Crystal & Symmetry & Case & Theory & Remark & On-site force constant of Co (softest direction) [eV/Å²] & On-site force constant of Co (intermediate direction) [eV/Å²] & On-site force constant of Co (stiffest direction) [eV/Å²] \\
\hline
zincblende GaAs & F-43m, No. 216 & Co dopant on a Ga site (Co_Ga), q = -1, 3 unpaired spins & PBEsol & its small supercell probably lowers the symmetry & 10.6 & 10.6 & 10.7 \\
α-Al2O3 & R-3c, No. 167 & Co dopant on an Al site (Co_Al), charge-neutral & r2SCAN & - & 31.2 & 32.9 & 32.9 \\